DFT results

Q: What does r²SCAN with HSE06 band edges give for a film of Ba on BAs(001) (remark: this method failed a lab check: a barrier's change between two contacts on one III–V crystal; this method failed a lab check: a barrier's change between two nitrides or other such compounds on Si or Ge)?
A: The n-SBH is 1.42 eV and the p-SBH is 0.343 eV.

Task: estimate the r²SCAN result for Zn2GaTaN4 (Pmn21, orthorhombic).
Answer: cell volume per atom 12.2 Å3/atom

Task: estimate the r²SCAN+rVV10 with HSE06 band edges result for the LaGaO3(100)/LaRhO3(001) interface, coincidence cell 3.
Answer: valence band offset (film relative to the substrate) -1.82 eV and conduction band offset (film relative to the substrate) 1.54 eV

Q: What does HSE06 + spin-orbit coupling give for SiGe (Ge content 3.125%)/Si, coherently strained to (001)-oriented Si0.71875Ge0.28125?
A: The conduction band offset (second layer relative to the first layer) is -0.0211 eV, the valence band offset (first layer relative to the second layer) is 0.0120 eV, the calculated E_g(first layer) is 0.949 eV and the calculated E_g(second layer) is 0.940 eV.